First-principles data

According to HSE06//r²SCAN+rVV10, H-capped 4H-SiC(0001) with 3.1 H per nm² swapped for Br (one H on every top Si before exchange) (0.98 nm² surface cell) (remark: on the hexagonally stacked one of this polytype's two terraces; r2SCAN+rVV10 missed its lab check on level shifts) has a shift of the vacuum level from the unmodified surface (against the potential deep in the slab) of 0.40 eV. At the HSE06//r²SCAN+rVV10 level, H-adsorbed β-Si₃N₄(101̄0) (4.5 atoms/nm² added to the pristine surface) (1.32 nm² surface cell) (remark: a rebuilt layer, which a real surface needn't reach) shows a shift of the vacuum level from the unmodified surface (against the potential deep in the slab) of -0.94 eV. At the RPBE//r²SCAN+rVV10 level, initially bare rutile GeO2(110), after adsorbing 3.7 HBr per nm² (1.07 nm² cell) (remark: sensitive to the slab's thickness) shows a shift of the vacuum level from the unmodified surface (against the potential deep in the slab) of -0.20 eV. According to rev-vdW-DF2//r²SCAN+rVV10, Ge(110), with one H on each top Ge atom, after replacing 6.6 H per nm² by Cl (1.36 nm² cell) (remark: r2SCAN+rVV10 missed its lab check on level shifts) has a shift of the vacuum level from the unmodified surface (against the potential deep in the slab) of 1.49 eV. According to HSE06//r²SCAN+rVV10, initially bare Si(111), with adatoms and rest atoms (2×2), after adsorbing 3.9 F per nm² (1.53 nm² cell) (remark: r2SCAN+rVV10 missed its lab check on level shifts) has a shift of the vacuum level from the unmodified surface (against the potential deep in the slab) of 0.79 eV. At the rev-vdW-DF2//r²SCAN+rVV10 level, initially bare tetragonal SrTiO3(001), TiO2-ended, after adsorbing 2.5 HF per nm² (1.21 nm² cell) (remark: a rebuilt layer, which a real surface needn't reach) shows a shift of the vacuum level from the unmodified surface (against the potential deep in the slab) of 0.55 eV. According to RPBE//r²SCAN+rVV10, initially bare hexagonal La₂O₃(0001) after adsorption of 7.5 HCl per nm² (1.20 nm² surface cell) (remark: a rebuilt layer, which a real surface needn't reach) has a shift of the vacuum level from the unmodified surface (against the potential deep in the slab) of 0.80 eV. According to r²SCAN+rVV10, GaN(101̄0):F,H (one F per top Ga, one H per top N) with 3.0 N nm⁻² each swapped for 3 F (0.99 nm² surface cell) (remark: a rebuilt layer, which a real surface needn't reach) has a shift of the vacuum level from the unmodified surface (against the potential deep in the slab) of 0.40 eV. According to RPBE//r²SCAN+rVV10, initially bare α-quartz SiO2(0001), closed by siloxane bridges, after replacing 3.5 O per nm² by 2 Cl each (1.44 nm² cell) (remark: a rebuilt layer, which a real surface needn't reach) has a shift of the vacuum level from the unmodified surface (against the potential deep in the slab) of 0.02 eV. According to rev-vdW-DF2//r²SCAN+rVV10, initially bare MgO(100), after replacing 8.5 O per nm² by S (1.41 nm² cell) (remark: a rebuilt layer, which a real surface needn't reach) has a shift of the vacuum level from the unmodified surface (against the potential deep in the slab) of 1.39 eV. At the rev-vdW-DF2//r²SCAN+rVV10 level, the (11̄02) surface of α-Al₂O₃ with 1.6 HBr per nm² adsorbed on the clean surface (1.22 nm² surface cell) shows a shift of the vacuum level from the unmodified surface (against the potential deep in the slab) of 0.92 eV. At the HSE06//r²SCAN+rVV10 level, a rearranged form of bare monoclinic ZrO2(001), after adsorbing 8.4 HF per nm² (1.07 nm² cell) (remark: a rebuilt layer, which a real surface needn't reach) shows a shift of the vacuum level from the unmodified surface (against the potential deep in the slab) of -0.28 eV.